Simulation summary

Compound  Space group  Method  Result
CsRbLi4I6  C2/m  PBE  mean separation ⟨d⟩ between cesium and its 8 closest neighbors 3.952 Å; mean separation ⟨d⟩ between rubidium and its 8 closest neighbors 3.929 Å
CsK₃Se₆  Cm  PBE  mean separation ⟨d⟩ between cesium and its 8 closest neighbors 3.675 Å; mean separation ⟨d⟩ between potassium and its 8 closest neighbors 3.537 Å